rhombohedral Sb2Te3 [R-3m] was studied in r2SCAN+rVV10, where its ΔE_f equals -0.13 eV per atom. In experiments on it, the formation enthalpy is -56.5 kJ/mol (rhombohedral, 298 K).